Task: estimate the PBEsol result for Ti substituting for Nb (next to 8 Nb) in Nb3Rh [P4/mmm] (1 in 24).
Answer: substitution energy 0.00 eV

Task: estimate the r²SCAN result for an As atom occupying a N lattice site (As<sub>N</sub>) (next to 2 Ge) in Y<sub>2</sub>ZnGeN<sub>4</sub> [Pm, no. 6] (1 out of 16).
Answer: substitution energy -1.59 eV

Q: What does r2SCAN+D3(BJ) give for a Sb atom occupying a Ta lattice site (Sb<sub>Ta</sub>) (site 3 of 4) in tantalum molybdenum selenide (Ta<sub>4</sub>MoSe<sub>10</sub>) [Cm, no. 8] (1 out of 12)?
A: The substitution energy is 3.83 eV.

Q: What does PET-MAD-S 1.6 (machine-learned potential) give for a P atom occupying a Bi lattice site (P<sub>Bi</sub>) in La-Ni-Bi compound LaNiBi [P6<sub>3</sub>/mmc, no. 194] (1 out of 12)?
A: The substitution energy is -1.66 eV.

Q: What does PET-OMAD-S+D3(BJ) (machine-learned potential) give for an Al atom occupying a Ge lattice site (Al<sub>Ge</sub>) (site 5 of 5) in GeC [P3m1, no. 156] (1 out of 15)?
A: The substitution energy is 0.17 eV.

Task: estimate the r2SCAN+rVV10 result for an Al atom occupying a Hg lattice site (Al<sub>Hg</sub>) (site 2 of 4) in ordered HgS<sub>0.125</sub>Te<sub>0.875</sub> [Fmm2, no. 42] (1 out of 16) (remark: doubtful: it includes the strain energy of another functional's geometry).
Answer: substitution energy -0.47 eV

Q: What does MACE-MPA-0 (machine-learned potential) give for a Ni atom occupying a Pt lattice site (Ni<sub>Pt</sub>) (site 1 of 4) in titanium platinum germanide (Ti<sub>2</sub>Pt<sub>9</sub>Ge) [P4/mmm, no. 123] (1 out of 18)?
A: The substitution energy is 0.12 eV.

Q: What does PBEsol give for a P atom occupying a Se lattice site (P<sub>Se</sub>) (site 3 of 7) in ordered ZnS<sub>0.125</sub>Se<sub>0.875</sub> [P3m1, no. 156] (1 out of 21)?
A: The substitution energy is 1.79 eV.

Q: What does MACE-MPA-0 (machine-learned potential) give for a Cl atom occupying a Se lattice site (Cl<sub>Se</sub>) in a sheet of PtSSe (1 out of 12)?
A: The substitution energy is 0.12 eV.

Task: estimate the PBEsol result for a Ga atom occupying a Sb lattice site (Ga<sub>Sb</sub>) in americium antimonide (AmSb) [R-3m, no. 166] (1 out of 14).
Answer: substitution energy 1.75 eV

Q: What does optPBE-vdW give for a F atom occupying an O lattice site (F<sub>O</sub>) in lanthanum aluminum oxide (La<sub>9</sub>Al<sub>3</sub>O<sub>2</sub>) [P-3m1, no. 164] (1 out of 4) (remark: doubtful: it includes the strain energy of another functional's geometry)?
A: The substitution energy is 1.01 eV.

Task: estimate the PET-OMat-S (machine-learned potential) result for Cd substituting for Mg in Li2Mg2BiAs [P-4m2] (1 in 8).
Answer: substitution energy 0.62 eV